First-principles data

* O_i in low-density a-InGaZnO$_4$ (ρ = 5.53 g/cm³), at a site where it rests at charge 0 as a peroxide ion, with O bonded to Zn at 2.06 Å, Ga at 2.28 Å, In at 2.38 Å, and O bonded to Zn at 2.01 Å, In at 2.19 Å: HSE06 (relaxed in HSE06) (remark: a learned potential made the glass; not checked against measurements, and a related check on crystals missed; one site in one model) effective U parameter (correlation energy) -0.11 eV
* GaAlSb2 [P-4m2], Cr on Al's site, an ordered alloy, with the pure elements as reservoirs: DFT-HSE06 (remark: a hybrid suits this metal reservoir poorly; not checked against measurements) formation energy with the Fermi level at midgap 1.53 eV, defect charge state q (E$_F$ at midgap) -1 e, defect formation energy at the valence band maximum (q = +1) 1.67 eV, defect formation energy at the valence band maximum (q = 0) 1.69 eV, defect formation energy at the valence band maximum (q = -1) 2.08 eV, defect formation energy at the valence band maximum (q = -2) 3.12 eV
* antiparallel-stacked SnS$_2$ bilayer (interlayer sliding, AbC AcB → AbC BaC), under a vertical pressure of 4 GPa, sites lettered from the bottom, anions in capitals: optB86b-vdW (remark: not checked against measurements; this method probably binds layers somewhat too strongly) sliding barrier ΔE 57.24 meV per unit cell, area-normalized sliding barrier 4.909 meV/Å²
* gaseous ZnEt2, name: diethylzinc (DEZ): binary-encounter-Bethe (BEB) theory on G0W0 levels//ωB97X-D3(BJ) (remark: not checked against measurements) ⟨σ$_{ion}$ v⟩ for Maxwellian electrons at kT_e = 2 eV 4.3e-16 m³/s, ⟨σ$_{ion}$ v⟩ for Maxwellian electrons at kT_e = 3 eV 3.3e-15 m³/s, ⟨σ$_{ion}$ v⟩ for Maxwellian electrons at kT_e = 5 eV 2.1e-14 m³/s, ⟨σ$_{ion}$ v⟩ for Maxwellian electrons at kT_e = 10 eV 1.1e-13 m³/s
* amorphous ternary oxide containing indium and gallium in a mole ratio of 2 to 1, O atom (bonded to 4 In; to 3 In without the defect; 3.16 Å from the defect) at interstitial H (charge -1; as a hydroxyl; nearest metals Ga at 2.4 Å, In at 2.5 Å, In at 2.6 Å, In at 2.6 Å and In at 2.9 Å): DFT-r2SCAN (remark: not checked against measurements; a learned potential made the glass; it may ionize in a larger cell; metals trap two of the electrons, and in HSE06 such forms are almost never as stable as charge +1; without the cell's charged background, about 0.2 eV higher per unit of positive charge; with the core hole its sign may differ) initial-state O 1s core-level binding energy shift relative to the O average in the defect-free film -0.05 eV, O 1s BE shift (initial state only, same atom, defective minus pristine) 0.06 eV
* O-covered InP(110) at a coverage of 12.2 O atoms/nm², starting from the clean surface, removal of one surface atom as In(g), 1.47 nm² cell: HSE06//r²SCAN+rVV10 (remark: not checked against measurements; a rebuilt layer, which a real surface needn't reach; an upper bound) energy required for removal at the least strongly held site found, any ligands being taken from the surface 4.23 eV
* reaction Ni(iPr-dad)2* → Ni(CH3CH(CH3)NCHCHNC(CH3)CH3)(iPr-dad)* + H* on Al/Ni-terminated NiAl(110) precovered with 0.6 iPr-dad per nm², 1.64 nm² cell, iPr-dad: 1,4-diisopropyl-1,4-diazabutadiene: harmonic transition-state theory on r²SCAN+rVV10//rev-vdW-DF2 (remark: the same calculation in rev-vdW-DF2 missed its lab check on clean surfaces' barriers; any barrier to entering the layer is left out; may be too fast, as any rise to the separated fragments isn't counted) log10(s$_r$) at 300 °C, with s$_r$ the reactive sticking coefficient without blocking by the layer -0.1
* beta-gallium sesquioxide, Ti$_\text{Ga}$–V$_\text{O}$ pair, on the Ga site with 6 O neighbours at a mean 2.00 Å and the O site with 3 Ga neighbours at a mean 1.87 Å, net spin 0 μB at charge +1 and 1 μB at charge 0: HISS (remark: the pair isn't bound at some charges) mass-weighted lattice relaxation ΔQ between the +1 and 0 charge states 2.18 amu^½ Å, max. atomic displacement, +1/0 0.15 angstrom
* palladium monosilicide [Pnma, #62], freestanding 1.21-nm-thick (010)-oriented thin film, 7 atomic layers: DFT-r2SCAN (remark: not checked against measurements) excess energy with respect to bulk at 0 K 0.219 eV per atom, surface excess energy based on nominal area at 0 K 1.43 J/m²
* Si diffusion along the [1$\bar{1}$00] symmetric tilt boundary with a (11$\bar{2}$3) boundary plane in hcp Ru: DFT-r2SCAN (remark: this method missed its lab check) E$_m$ of the Si–vacancy complex on Ru sites, ∥ [1$\bar{1}$00] 1.46 eV, E$_m$ of the Si–vacancy complex on Ru sites, ∥ [11$\bar{2}$$\bar{2}$] 1.46 eV, barrier to silicon migration by an interstitial or interstitialcy mechanism along [1$\bar{1}$00] 0.95 eV, barrier to silicon migration by an interstitial or interstitialcy mechanism along [11$\bar{2}$$\bar{2}$] 2.03 eV
* monoclinic HfO2(001) on amorphous SiO2, Hf atom (bonded to 6 O at 2.00 to 2.14 Å; 2.3 Å from the defect's centre; 4.2 Å into the monoclinic HfO2 from the interface) at an O vacancy (charge +2; 2.5 Å into the monoclinic HfO2 from the interface) in a stack: r²SCAN ΔSCF on HSE06 geometries (remark: atoms' shifts narrowly missed their lab check; one small model of the interface; the frozen core made Hf's shifts 21% too large in test molecules) E$_B$(Hf 4f, with defect) − E$_B$(Hf 4f, same atom without defect) 0.30 eV
* amorphous In-Zn oxide (In:Zn = 5:1), O atom (bonded to 4 In at 2.14 to 2.43 Å), defect-free, quenched sample 7: LAK on r²SCAN geometries (remark: such values missed their lab check; a learned potential made the glass) ¹⁷O C_Q -2.50 MHz
* SnSSe (Se-Sn-S upward) on ZrS$_2$, AbC AcB stacked heterobilayer, sites lettered from the bottom, anions in capitals, strained to a common lattice: DFT (LDA) (remark: not checked against measurements) spacing of the atomic planes bounding the van der Waals gap 2.822 angstrom, potential step ΔV (upper minus lower vacuum) -168.8 mV, interlayer shear mode (SM) frequency for rigid layers 19.3 cm^-1, wavenumber of the rigid-layer breathing mode 39.3 cm^-1
* amorphous ternary oxide containing indium and zinc in a mole ratio of 1 to 5, Zn atom (bonded to 4 O at 1.92 to 2.11 Å), defect-free, quenched sample 4: LAK on r²SCAN geometries (remark: such values missed their lab check; a learned potential made the glass; the sign means little, as η is near 1) zinc-67 quadrupolar coupling C_Q 20.9 MHz
* H$_2$O* + I* → HI* + OH* on Al-terminated D0₂₃-ZrAl$_3$(110): rev-vdW-DF2 (remark: this method missed its lab check) activation barrier with respect to the separately adsorbed reactants 0.75 eV
* theta-Al2O3 [C2/m], Mg on Al's site, charge 0, spin 1/2, on the Al site with 6 O at a mean 1.93 Å, about C1 symmetry, nucleus: O with 3 Al at 1.77 to 1.87 Å, 2.64 Å from the atom with the most spin: DFT-HSE06 (remark: HSE06, which gave the structure, may spread the hole too far) smallest-magnitude principal value of the ¹⁷O hyperfine tensor -0.07 MHz, intermediate-magnitude principal value of the ¹⁷O hyperfine tensor -0.22 MHz, principal component of A(¹⁷O) with the largest absolute value -28.0 MHz, core contribution to the ¹⁷O Fermi contact term 7.44 MHz
* amorphous In-Zn oxide (In:Zn = 2:1), In atom (bonded to 6 O; 3.50 Å from the defect) at an O vacancy holding two H (charge +2; as one H on metal and a hydroxyl; the missing O was bonded to 1 In and 2 Zn; nearest metals Zn at 1.7 Å, In at 2.1 Å, Zn at 2.5 Å, In at 3.4 Å and In at 3.5 Å): LAK on r²SCAN geometries (remark: such values missed their lab check, which had only other elements; a learned potential made the glass) ¹¹⁵In NMR quadrupolar coupling parameter C_Q -135 MHz
* antiparallel bilayer of GaSe-type AlS on HfS2 midway between AbC AccA and AbC BaaB stacking, sites lettered from the bottom, anions in capitals, strained to a common lattice: DFT (LDA) (remark: not checked against measurements) energy relative to AbC AccA stacking 20.85 meV per unit cell, spacing of the atomic planes bounding the van der Waals gap 3.072 angstrom, potential step ΔV (upper minus lower vacuum) 85.8 mV
* low-cristobalite SiO$_2$(101) with 4.9 NH$_2$ per square nanometre, etch step (*O)3Si(NH2) + HF(g) + H2O(g) → (*O)2SiF(NH2) + *OH + H2O(g) (HF breaking the Si-O back bond, with H2O as the proton's relay), 1.63 nm² cell: HSE06-D3(BJ)//r²SCAN+rVV10 with a ωB97M-V cluster correction (remark: not checked against measurements; a better way to the gas may need less; the surface is metastable, as it has a lower form) energy required to desorb the volatile reaction product 0.63 eV
* MoO$_2$Cl$_2$ adsorbed on hydroxylated tetragonal SrTiO$_3$(001), SrO-terminated, with 3.3 OH bridging two Sr and 3.3 lattice OH per nm², coverage 0.83 per nm², reacted: split into MoO2Cl (on O and Sr) and Cl (on Sr), 1 Mo-Cl bond opened: ωB97M-V//r²SCAN+rVV10 (remark: not checked against measurements; the real surface's reconstruction is left out; the surface is metastable, as it has a lower form; other products may be lower) adsorption energy with surface reaction, referenced to the gas-phase molecule (exothermic negative) -3.42 eV
* zircon (ZrSiO$_4$), H$_\text{i}$ defect, charge 0, spin 1/2, about C1 symmetry, nucleus: O with 1 Si at 1.61 Å and 2 Zr at 2.21 to 2.22 Å, 2.22 Å from the atom with the most spin: r²SCAN on HSE06 geometries (remark: this charge is never the stable one) integrated spin magnetization in the atom's Voronoi volume 0.029 electrons
* rhombohedral LaAlO3 [R-3c], Mg on Al's site next to N on O's site, in its lowest form at each charge: DFT-r2SCAN (remark: rough, as the host's stress is far from linear; not checked against measurements) minimum principal component of the elastic dipole tensor, charge state +2, Fermi level at the valence band maximum (positive for expansion) 12.9 eV, elastic dipole tensor, middle principal component, q = +2, E$_F$ at VBM, positive if the defect expands the lattice 17.9 eV, largest eigenvalue of the defect force-dipole tensor at charge +2, with the Fermi level at the valence band edge (positive when the defect expands the lattice) 35.7 eV
* near-interface Si_Hf in an a-HfO$_2$/a-InGaZn$_4$O$_7$ stack, 1.0 Å into the amorphous HfO2 from interface 1, at a site bonded to 7 O: DFT-HSE06 (remark: one site in one model) net spin moment of the cell at charge 0 0.00 μ_B, shortest bond length of the Si atom, to O, charge state 0 1.625 angstrom, IAO charge of the Si atom, charge state 0 1.71 e
* gaseous InH(OMe)2, name: hydridodimethoxoindium: binary-encounter-Bethe (BEB) theory on G0W0 levels//ωB97X-D3(BJ) (remark: not checked against measurements) ⟨σ$_{ion}$ v⟩ for Maxwellian electrons at kT_e = 2 eV 3.3e-16 m³/s, ⟨σ$_{ion}$ v⟩ for Maxwellian electrons at kT_e = 3 eV 2.7e-15 m³/s, ⟨σ$_{ion}$ v⟩ for Maxwellian electrons at kT_e = 5 eV 1.8e-14 m³/s, ⟨σ$_{ion}$ v⟩ for Maxwellian electrons at kT_e = 10 eV 9.5e-14 m³/s